Computed values

r2SCAN gives rhombohedral thallium tin fluoride TlSnF3 [R3c, rhombohedral] a r2SCAN high-frequency relative permittivity of 3.30.